First-principles data

| Formula | Case | Theory | qB(reacting Ru, TS) from Bader charge analysis [e] | qB(reacting Hf, TS) from Bader charge analysis [e] | qB(reacting N, TS) from Bader charge analysis [e] |
|---|---|---|---|---|---|
| clean Ru(0001) | reaction HfCp(NMe2)3 → Hf(C5H5)(NMe2)2* + NMe2* (HfCp(NMe2)3 = (cyclopentadienyl)tris(dimethylamido)hafnium) at a full inhibitor layer of 3-hexyne (bound by hexyne → C6H9* + ½ H2; 3.2 per nm²), less one molecule per cell,, 1.57 nm² cell | r²SCAN+rVV10 | 0.19 | 2.27 | -1.06 |